First-principles data

When the removal of one surface atom as GeBr4(g) on initially bare Si0.5Ge0.5(100), with buckled dimers (p(2×2)), after adsorbing 4.9 Br per nm² (1.23 nm² cell) is calculated with r2SCAN+rVV10 (remark: not checked against measurements; an upper bound; one random arrangement of the alloy), the E_removal (easiest site found, any ligands from the surface) is 6.53 eV.

We ran rev-vdW-DF2//r2SCAN+rVV10 on the removal of one surface atom as TiCl(g) on rearranged form of bare C54-TiSi2(001), after adsorbing 5.1 Cl per nm² (1.57 nm² slab cell) (remark: not checked against measurements; a rebuilt layer, which a real surface needn't reach; an upper bound) and found that its E_removal (easiest site found, any ligands from the surface) is 6.14 eV.

We ran r2SCAN+rVV10 on the removal of one surface atom as Ti(g) on bare TiN(100) following bromine adsorption, 16.8 × 10¹⁴ cm⁻² Br added (0.71 nm² slab cell) (remark: not checked against measurements; a rebuilt layer, which a real surface needn't reach; an upper bound; the slab may be too thin) and found that its E_removal (easiest site found, any ligands from the surface) is 11.00 eV.

When the removal of one surface atom as Cu(g) on initially unpassivated copper (110) surface with fluorine adsorbed to an areal density of 1.4 atoms/nm² (0.72 nm² slab cell) is calculated with r2SCAN+rVV10 (remark: not checked against measurements; an upper bound), the E_removal (easiest site found, any ligands from the surface) is 4.64 eV.

We ran RPBE//r2SCAN+rVV10 on the removal of one surface atom as H2O(g) on bixbyite In2O3(111) slab with 4.5 H adatoms per nm² on its originally bare surface (1.78 nm² slab cell) (remark: not checked against measurements; a rebuilt layer, which a real surface needn't reach; an upper bound; electrons probably enter the slab's conduction band, so it's sensitive to the cell and method) and found that its E_removal (easiest site found, any ligands from the surface) is 0.56 eV.

We ran rev-vdW-DF2//r2SCAN+rVV10 on the removal of one surface atom as MoF6(g) on initially unpassivated molybdenum (110) surface with fluorine adsorbed to an areal density of 14.3 atoms/nm² (0.84 nm² slab cell) (remark: not checked against measurements; an upper bound) and found that its E_removal (easiest site found, any ligands from the surface) is 6.93 eV.

When the removal of one surface atom as SiF2(g) on initially bare Si(100), with buckled dimers (p(2×2)), after adsorbing 10.2 F per nm² (1.18 nm² cell) is calculated with rev-vdW-DF2//r2SCAN+rVV10 (remark: not checked against measurements; a rebuilt layer, which a real surface needn't reach; an upper bound), the E_removal (easiest site found, any ligands from the surface) is 2.52 eV.

When the removal of one surface atom as NH3(g) on otherwise clean (10-10) surface of β-Si3N4 at an adsorbed HCl coverage of 6.8 nm⁻² (1.32 nm² slab cell) is calculated with rev-vdW-DF2//r2SCAN+rVV10 (remark: not checked against measurements; a rebuilt layer, which a real surface needn't reach; an upper bound), the E_removal (easiest site found, any ligands from the surface) is 5.25 eV.